Computed values

* RbPuGeSe₄ (space group P-1): r2SCAN+rVV10 ΔHf -1.22 eV/atom
* WNi6Zn (space group P4/mmm): DFT (r2SCAN) ΔHf -0.13 eV/atom
* WCr5Ir6 (space group P2/m): DFT (r2SCAN) ΔHf -0.26 eV/atom
* Gd₂Ni₂Sn (space group Cmmm): DFT (r2SCAN) ΔHf -0.54 eV/atom
* LaCoNiH6 (space group P-6m2): DFT (r2SCAN) ΔHf -0.39 eV/atom
* Sr₂Pt₄Zn₃Si (space group P-4m2): DFT (r2SCAN) ΔHf -0.80 eV/atom
* Er₃O₂F₅ (space group Pnma): DFT (r2SCAN) ΔHf -4.41 eV/atom
* YCu₄Si₃ (space group P4/mmm): DFT (r2SCAN) ΔHf -0.38 eV/atom
* RhIrAl2 (space group P4/mmm): DFT (r2SCAN) ΔHf -1.10 eV/atom
* Ti₂PdZn₈ (space group C2/m): DFT (r2SCAN) ΔHf -0.21 eV/atom
* CaLaIr (space group Pnma): DFT (r2SCAN) ΔHf -0.55 eV/atom
* Li2US3 (space group C2/m): DFT (r2SCAN) ΔHf -1.70 eV/atom